## In$_{3}$GaPAs$_{3}$ (#8), (010) face, d$_{slab}$ = 8.4 Å
HSE results
surface energy: 0.55 J/m2

## YScSb$_{2}$ (#59), (001) face, d$_{slab}$ = 8.4 Å
r²SCAN+rVV10 results
surface energy: 1.25 J/m2